Simulation summary

According to PBEsol+SOC, the (100) surface of CaIrCoSi2 [I-4m2] (4.0 Å film) has a magnetic moment of 0.1 μB/atom.

According to DFT-PBEsol, K2AuCoO4 (010) [Amm2] (11.1 Å slab) has a magnetic moment of 0.2 μB/atom.

According to HSE03, Ce2SeF4 [R-3m] has a magnetic moment of 0.3 μB/atom.

According to DFT-r2SCAN, Fe3AlGe [R-3m] has a magnetic moment of 1.3 μB/atom.

At the HLE16 level, CuNb2O6 (100) [P-1] (10.9 Å slab) (remark: not the ground state) shows a magnetic moment of 0.1 μB/atom.

According to HSEsol, perovskite YRuO3 has a magnetic moment of 0.2 μB/atom.

According to HSE12, a nanosheet of Ti3VTe8 [R-3m] (2 monolayers) has a magnetic moment of 0.2 μB/atom.

At the DFT-r2SCAN level, FeTi2Si2 [P4/mbm] shows a magnetic moment of 0.4 μB/atom.

At the DFT-HSE06 level, IrCo2Ni2Al5 (110) [P4mm] (6.1 Å slab) shows a magnetic moment of 0.2 μB/atom.

According to DFT-HSE06, CaLaCo4As4 (101) [P4/mmm] (3.7 Å slab) has a magnetic moment of 0.7 μB/atom.

At the DFT-PBEsol level, MnPdTe4 [P2/m] shows a magnetic moment of 0.4 μB/atom.

At the DFT-r2SCAN level, Sc3Ir2Co (010) [Cmmm] (20.1 Å slab) shows a magnetic moment of 0.1 μB/atom.

According to LDA+SOC, Co3Pd (100) [I4/mmm] (3.6 Å slab) has a magnetic moment of 1.5 μB/atom.

At the HISS level, Co2Ge (100) [Pnma] (7.4 Å slab) shows a magnetic moment of 1.2 μB/atom.

At the DFT-r2SCAN level, SrMnF6 (11-20) [R-3m] (3.6 Å slab) shows a magnetic moment of 0.4 μB/atom.

According to DFT-r2SCAN, Mn3B2 (101) [P4/mbm] (3.8 Å slab) has a magnetic moment of 1.5 μB/atom.

According to SOGGA, YFe2GeP (100) [I4mm] (7.7 Å slab) (remark: doubtful) has a magnetic moment of 0.1 μB/atom.

At the DFT-PBEsol level, CePd2Si2 [I4/mmm] (remark: doubtful) shows a magnetic moment of 0.1 μB/atom.

At the rVV10 level, MnSbTe [P3m1] shows a magnetic moment of 0.9 μB/atom.

At the DFT-r2SCAN level, TaFeB4 (11-20) [P6/mmm] (6.2 Å slab) shows a magnetic moment of 0.3 μB/atom.

At the DFT-HSE06 level, Fe4Pd2Pt3 [Fmm2] (remark: doubtful: the cells may differ in a second way, such as a distortion that only some of them made, so their differences needn't come from the stated change) shows a magnetic moment of 1.7 μB/atom.

According to DFT-HSE06, KSr2RuO5 (010) [Immm] (9.1 Å slab) (remark: not the ground state; doubtful: the smearing may have much effect on the result) has a magnetic moment of 0.3 μB/atom.

According to HISS, ScHfRhCo [F-43m] has a magnetic moment of 0.3 μB/atom.

At the r²SCAN+rVV10 level, Sr6TiMnSn2O14 [Amm2] shows a magnetic moment of 0.1 μB/atom.

According to DFT-r2SCAN, the (100) surface of KNaGdTaO5 [P4/nmm] (11.3 Å film) has a magnetic moment of 0.8 μB/atom.

According to r²SCAN+D3(BJ), HfVSe3Te [Pm] has a magnetic moment of 0.2 μB/atom.

At the mBEEF level, a (0001) film of Fe2Al (about 10 Å thick ({111} on the underlying cubic axes), with Co for the outermost Fe) shows a magnetic moment of 1.5 μB/atom.

At the r²SCAN+rVV10 level, Tl2ReCl2Br4 (110) [C2/m] (23.0 Å slab) (remark: not the ground state) shows a magnetic moment of 0.3 μB/atom.

According to DFT-r2SCAN, Mn6Co5Ge [Cmmm] has a magnetic moment of 2.2 μB/atom.

According to DFT-PBEsol, MnRuIrGe (110) [F-43m] (8.5 Å slab) has a magnetic moment of 0.8 μB/atom.

At the DFT-r2SCAN level, BaMnAs2O8 (100) [C2/m] (4.0 Å slab) (remark: not the ground state) shows a magnetic moment of 0.1 μB/atom.

According to DFT-PBEsol, VCrRuGa (110) [F-43m] (4.2 Å slab) (remark: doubtful) has a magnetic moment of 0.6 μB/atom.